Formula & Symmetry & Case & Method & Result \\
\hline
Sc$_2$PSe & Pmmn & - & DFT (r2SCAN) & density of states within about 0.4 eV of the Fermi level 0.372 states/eV per atom \\
D022 TaPd$_3$ & I4/mmm & Sc$_{\mathrm{Ta}}$, Sc doping level: 11.1% & r²SCAN+SOC & density of states within about 0.4 eV of the Fermi level 0.360 states/eV per atom \\
Zr$_3$Se$_2$Te$_4$ & P$\bar{3}$m1 & Sn$_{\mathrm{Zr}}$ (next to 6 Te), 1 of 12 replaced & HSE06+D3(BJ) & density of states within about 0.4 eV of the Fermi level 0.202 states/eV per atom \\
Ta$_2$Nb$_2$W$_7$Mo & P3m1 & Hf$_{\mathrm{Nb}}$ (14-fold site), 1 of 6 replaced & DFT (PBEsol) & density of states within about 0.4 eV of the Fermi level 0.516 states/eV per atom \\
Ca$_2$RuCuZn$_6$ & C2/m & - & MS-B86bl & density of states within about 0.4 eV of the Fermi level 0.416 states/eV per atom \\
HfAgGe$_2$ & P4/nmm & - & DFT (r2SCAN) & density of states within about 0.4 eV of the Fermi level 0.365 states/eV per atom \\
La$_5$ScAs$_2$S & Cm & - & DFT (PBEsol) & density of states within about 0.4 eV of the Fermi level 1.068 states/eV per atom; shear modulus (Hill average) 22.22 GPa; Young's modulus (Hill average) 57.82 GPa; highest zone-centre vibration of the computed cell 284.4 cm⁻¹; energy of mixing from Sc6As2S and La6As2S in the C2/m structure 43.88 meV/atom; Poisson's ratio (Hill average) 0.301 \\
CaLaPt$_4$In$_2$ & P$\bar{6}$m2 & Fe$_{\mathrm{Pt}}$ (next to 3 Ca, 3 In, 1 La and 4 Pt), 1 of 16 replaced & r²SCAN+rVV10 & density of states within about 0.4 eV of the Fermi level 0.461 states/eV per atom; spin polarisation near the Fermi level -11.68 %; largest spin moment on one atom 3.004 μB \\